crystal, space group, case, theory, remark, result
PbCdSnS3, P3m1, -, HSE06, -, calculated smallest direct gap 0.851 eV
Cu4Cs4Te3Se, "Cm, No. 8", "-4.5% uniaxial strain along [100], other dimensions held", HSE06, -, calculated energy gap 2.48 eV
Sn3CdZnO8, "Cm, No. 8", -, PBEsol, -, atomic volume 13.0 Å³/atom
PtRhTa, "P63/mmc, No. 194", on the lattice of TaRhCo, WC, -, calculated energy gap 0.00 eV
SnCdMgS3, "P3m1, No. 156", "+1% biaxial strain in the (11-20) plane, other dimensions held", r2SCAN, without LO-TO splitting, top zone-centre optical mode 291 cm^-1
Al4P3As, I-42m, "+2.4% uniaxial strain along [001], other dimensions held", r2SCAN, -, average nearest-neighbor distance 2.399 Å; minimum distance from P to its nearest neighbors 2.388 Å; first-shell P bond distance (max.) 2.397 Å
Zr4Hf, "Immm, No. 71", "+2% biaxial strain in the (010) plane, other dimensions held", WC, -, calculated energy gap 0.00 eV
IrMo2Ti, "F-43m, No. 216", -, r2SCAN, -, e-ph coupling constant 0.721; mean free path of electrons at 300 K 2.697 nm
Zn4PbSe3Te2, "R3m, No. 160", -, HSE06, doubtful: it includes the strain energy of another functional's geometry, enthalpy of formation -0.63 eV/atom
AlFeRuHf, "F-43m, No. 216", -, HSE06, -, "near-Fermi-level density of states (DOS, window half-width ≈ 0.2 eV) 0.641 states/eV per atom; spin polarization P close to the Fermi level -87.13 %; maximum local spin moment 1.962 Bohr magnetons"
PbCu2O3, Cmmm, -, LDA, -, atomic volume 13.1 Å³/atom
Al5PBi2Sb2, Imm2, -, LDA, -, hole eff. mass (directional harmonic avg.) 0.142 m0
CuV2S4, "Imm2, No. 44", -, OFR2, -, "near-Fermi-level density of states (DOS, window half-width ≈ 0.2 eV) 0.695 states/eV per atom"
RuW, "Pmma, No. 51", on the lattice of WPt, BLYP, -, "near-Fermi-level density of states (DOS, window half-width ≈ 0.2 eV) 1.250 states/eV per atom; mean carrier speed at the Fermi energy 3.570 10⁵ m/s"
GaAgSr2, "P4/mmm, No. 123", -, r2SCAN, -, atomic volume 29.5 Å³/atom
Sb3Ga2N4As, "R3m, No. 160", -, SevenNet-l3i5 (machine-learned potential), without LO-TO splitting, top zone-centre optical mode 552 cm^-1